Simulation summary

Crystal & Case & Theory & Remark & Result \\
\hline
α-cristobalite SiO2 (101) with silanol number αOH = 4.9 nm⁻² (single silanols) & surface Si atom (bonded to 3 O, and to Si of the adsorbate; 1.4 Å below the adsorbate-free surface's top heavy atom) beside reacted SiCl2 (turned into Cl2HOSi (with OH from the slab, on Si)), surface coverage 0.61 nm⁻² & r²SCAN ΔSCF on r²SCAN+rVV10 geometries & its lab check passed, but had no case like this; other products may be lower & Si 2p3/2 XPS peak position on a binding-energy scale zeroed at the adsorbate-free surface's vacuum level and calibrated with one measured line 107.89 eV; binding energy offset of the silicon 2p3/2 photoemission peak from the substrate's own peak -0.76 eV; initial-state term of ΔEB(Si 2p3/2) relative to the substrate line -0.28 eV; relaxation contribution to the Si 2p3/2 chemical shift with respect to the substrate peak -0.48 eV \\
silicon (100) surface in the 2×1 reconstruction with one hydrogen atom bonded to each dimer atom & surface Si atom (bonded to H and 2 Si, and to In of the adsorbate; 0.1 Å above the adsorbate-free surface's top heavy atom) beside reacted InCl3 (inserted into a surface Si-Si bond), surface coverage 0.85 nm⁻² & HSE06 ΔSCF on r²SCAN+rVV10 geometries & its lab check passed, but had no case like this; other products may be lower & Si 2p3/2 XPS peak position on a binding-energy scale zeroed at the adsorbate-free surface's vacuum level and calibrated with one measured line 104.09 eV; binding energy offset of the silicon 2p3/2 photoemission peak from the substrate's own peak 0.17 eV \\